Calculated properties

- a-InGaZnO$_4$ (low density, 4.75 g/cc), O atom (bonded to 2 In and 1 Ga; 3.15 Å from the defect) at interstitial H (charge -1; as H on metal; nearest metals In at 1.7 Å, Zn at 2.8 Å, Ga at 3.6 Å and Ga at 3.8 Å): DFT-r2SCAN (remark: such values missed their lab check; a learned potential made the glass; usually not the lowest form at this charge) quadrupole coupling C_Q of ¹⁷O 5.40 MHz, field-gradient asymmetry η 0.41